Computed values

Ag at a Σ3(110) twist GB in bcc Mo, solute on the Mo site 1.2 Å away from the interface plane, boundary area of 0.84 nm² per solute atom; r2SCAN meta-GGA (remark: this method missed its lab check); dopant or impurity segregation energy, bulk Mo substitutional site as zero (negative if trapped) -0.33 eV